First-principles data

## La2YBi3Te2 (I4/mmm)
PBEsol results
intrinsic resistivity at 300 K: 20 micro-ohm cm

## AcSi3 (P63/mmc)
r²SCAN results
intrinsic resistivity at 300 K: 24 micro-ohm cm

## Li2PdAg2 (R-3m)
r²SCAN results
intrinsic resistivity at 300 K: 4 micro-ohm cm

## RbAgCd4As2 (R-3m)
PBEsol results
intrinsic resistivity at 300 K: 12 micro-ohm cm